First-principles data

HSE predicts that a complex of a hydrogen interstitial defect and fluorine replacing oxygen (H_i–F_O) in α-aluminum(III) oxide [R-3c, #167] (charge -1, spin 1/2, about C1 symmetry, nucleus: Al with 1 F at 1.82 Å and 5 O at 1.91 to 2.06 Å, 2.66 Å from the atom with the most spin) (remark: this charge is never the stable one) has an aluminum-27 nuclear quadrupole coupling eQV_zz/h of 3.62 MHz, an electric field gradient asymmetry parameter of 0.50, a spin density integrated over the atom's Voronoi cell of 0.154 electrons, a local s-channel spin population (PAW-sphere projection) of 0.044 electrons, a p-orbital spin population in the atom's PAW sphere of 0.035 electrons and a d-orbital spin population in the atom's PAW sphere of 0.014 electrons.
r2SCAN on HSE06 geometries predicts that phosphorus replacing nitrogen (P_N) in w-aluminium nitride (charge +1, spin 1/2, about C3v symmetry, nucleus: Al with 4 N at 1.86 to 1.92 Å, 4.79 Å from the atom with the most spin, mean of 3 alike) (remark: the sign means little, as η is near 1) has an aluminum-27 nuclear quadrupole coupling eQV_zz/h of 5.21 MHz.